Calculated properties

compound & symmetry & theory & perceptual lightness L* & CIE a* & CIELAB b* (+ yellow, − blue) & C* (CIELAB color) \\
\hline
Y3Pd3Ag2 & P63/mcm & r2SCAN & 79 & 2 & 24 & 25 \\
tetragonal Sr$_2$Ir$_3$AgSn$_4$ intermetallic & P-4m2, tetragonal & r2SCAN & 79 & -1 & 11 & 11 \\
tetragonal Pd$_5$CuAu$_4$ intermetallic & P4/mmm, tetragonal & r2SCAN & 81 & 1 & 6 & 6 \\
tetragonal NiIrPt intermetallic & P4/nmm, tetragonal & r2SCAN & 89 & 0.00 & 2 & 2 \\
tetragonal MnNiRh$_4$Ga$_2$ intermetallic & P4/mmm, tetragonal & r2SCAN & 79 & -1 & 0.00 & 1 \\
Pd2TiTe6 & C2/m & r2SCAN+rVV10 & 76 & 3 & -3 & 4 \\
Nb3CSb & Cmcm & r2SCAN & 77 & -1 & 1 & 1 \\
cubic NbVWRu intermetallic & F-43m, cubic & r2SCAN & 83 & 1 & -1 & 2 \\
orthorhombic Sr$_2$CuIn$_3$ intermetallic & Fmmm, orthorhombic & r2SCAN & 76 & 7 & 7 & 10 \\
orthorhombic lanthanum manganese silicide (LaMnSi$_2$) & Cmcm, orthorhombic & r2SCAN & 77 & 0.00 & 3 & 3 \\
tetragonal Ag$_3$ZnGa$_{12}$ intermetallic & P4/mmm, tetragonal & r2SCAN & 95 & 0.00 & 0.00 & 0.00 \\
orthorhombic Ti$_5$Ru$_6$Zn intermetallic & Immm, orthorhombic & r2SCAN & 81 & -1 & -2 & 2 \\
monoclinic Pd$_6$Au$_2$Bi intermetallic & C2/m, monoclinic & r2SCAN & 84 & 0.00 & 6 & 6 \\
monoclinic MgCoZn$_{12}$ intermetallic & C2/m, monoclinic & r2SCAN & 86 & 1 & -3 & 3 \\
tetragonal Au2 Si1 Te4 & I-42m, tetragonal & r2SCAN+rVV10 & 54 & 9 & -9 & 13 \\
monoclinic La$_2$Mg$_2$Ru intermetallic & C2/c, monoclinic & r2SCAN & 78 & 0.00 & -2 & 2 \\